Simulation summary

GGA-PBE run on Sn3SiO8 [R-3] finished: hole effective mass mh* harmonically averaged over directions = 2.328 m_0, VRH shear modulus G = 103.0 GPa, aggregate Young's modulus Y (VRH) = 262.3 GPa, C11 = 361.1 GPa, C12 = 139.2 GPa
GGA-PBE run on LuLaO₂S [P3m1], +1.5% (0001) biaxial strain finished: elastic strain energy = 3.921 meV atom⁻¹, ⟨σ∥⟩ (tension positive) = 1.943 GPa
rSCAN run on NaCl-type AgCl, -0.75% uniaxial strain parallel to [110] finished: calculated bandgap energy = 1.37 eV [measured: unstrained AgCl (Fm-3m): band gap = 3.33 eV]
HSE06 hybrid DFT run on Sn₂Pb₂I₇Br, nanosheet, strained +4% along both in-plane axes finished: CBM depth below vacuum = 4.15 eV